First-principles data

MgLaNi₂P₂ [P3̄m1] (-1.5% biaxial strain in the (11-20) plane) was studied in MS0, where its volume per atom equals 15.5 A^3/atom. LaLu₃N₂Se₂F₂ [Cm] was studied in PBEsol, where its orientationally averaged electronic relative permittivity εr,∞ equals 6.300 and its polarization-averaged long-wavelength refractive index equals 2.510. Within r²SCAN, NaLiCdO₂ [P3m1] is found to have a calculated bandgap energy of 1.49 eV. Ba₂SbAsO₆ [Fm3̄m] was studied in HSE06, where its volumetric mass density equals 6.766 g/cm3, its a equals 8.228 Å and its mean separation ⟨d⟩ between antimony and its 6 closest neighbors equals 2.245 Å. cubic diamond (carbon) was studied in HISS, where its calculated bandgap energy equals 6.10 eV. Measurements on C (Fd-3m) find a band gap of 5.47 eV (diamond, 300 K). Mo₄STe₇ [P3m1] was studied in r²SCAN+rVV10, where its volume per atom equals 24.6 A^3/atom. Within PBEsol, LaInGa [P3m1] is found to have a C13 of 45.14 GPa, a C33 of 61.31 GPa, a C44 of 50.21 GPa, a polycrystalline Poisson's ratio ν (Hill average) of 0.232, a polycrystalline longitudinal elastic wave velocity vl of 4.043 km/s and an aggregate shear-wave velocity VS of 2.390 km/s. Hf₃RuCN₃ [Pm3̄m] was studied in PBEsol, where its formation energy per atom equals -1.12 eV per atom. Within PBEsol, manganese orthovanadate (Mn₃V₂O₈) [P1̄] (on the lattice of Zn3V2O8) is found to have a net magnetic moment μ of 1.15 μB/atom. PtTa₂S₄Se₂ [C2/m] was studied in LDA (remark: doubtful: it includes the strain energy of another functional's geometry), where its formation energy per atom equals -0.91 eV per atom. Within PBEsol, calcium orthostannate (Ca₂SnO₄) [Pbam] (at 3 GPa) is found to have a calculated minimum direct energy gap of 2.993 eV. When Ca2SnO4 (Pbam) at ambient pressure is measured, the band gap is 5.05 eV. Cd5Sn3Se8 [R-3m] (+3% biaxial strain in the (0001) plane, other dimensions held) was studied in PET-OMat-S (machine-learned potential), where its elastic strain energy equals 16.43 meV atom⁻¹ and its ⟨σ∥⟩ (tension positive) equals 3.254 GPa. Ag2SnGeBr6 [R3] was studied in LDA, where its calculated minimum direct energy gap equals 1.832 eV. AlB2-type zirconium diboride was studied in RPA@r²SCAN, where its formation energy per atom equals -1.06 eV per atom. In experiments on ZrB2 (P6/mmm), the formation enthalpy is -76 kcal/mol, or -1.1 eV/atom. Within PET-OMat-S (machine-learned potential), InAlB₂P₄ [Pmm2] (at 2.5 GPa) (remark: without LO-TO splitting) is found to have a maximum zone-center phonon frequency (no LO-TO splitting) of 654 1/cm. Li₂PbGeTeS₂Se [Cm] was studied in PBEsol, where its volume per atom equals 22.6 A^3/atom. Within r²SCAN, MgZr₂C [R3̄m] (on the lattice of MgTi2C) is found to have a basal-plane resistivity due to electron-phonon scattering at room temperature of 11.65 μΩ cm, a phonon contribution to the c-axis resistivity at room temperature of 26.83 μΩ cm, a total EPC strength λ of 0.161 and a mean free path le of conduction electrons at room temperature of 15.94 nm. Within r²SCAN, TaPd₂ [Immm] (+3.6% biaxial strain in the (001) plane) is found to have a calculated bandgap energy of 0.00 eV. Pb₃ZnS₃Te [Pm] was studied in PBEsol (remark: doubtful), where its orientationally averaged electronic relative permittivity εr,∞ equals 9.343 and its polarization-averaged long-wavelength refractive index equals 3.057. HfZrB₄ [P6/mmm] was studied in HSE06, where its bulk modulus B equals 257 GPa. Within LDA, Y2ZnGeN4 [I-4] is found to have a harmonic mean of the directional hole effective masses of 1.947 m0, a shear modulus (VRH average) of 35.83 GPa, a VRH Young's modulus of 99.25 GPa, a C11 of 194.6 GPa and a C12 of 128.1 GPa. Within PBEsol+SOC, La₂CrCoO₆ [R3̄] is found to have a maximum site-projected spin moment of 2.460 μB and a largest absolute orbital contribution to an atom's magnetic moment of 0.025 μB. Within rMS-RPBEl, W₂MnRu [Fm3̄m] (remark: doubtful) is found to have a mean Fermi velocity ⟨vF⟩ of 2.920 10⁵ m/s. Within r²SCAN, K₂Mg₂PSb [P4mm] is found to have a formation energy per atom of -0.74 eV per atom.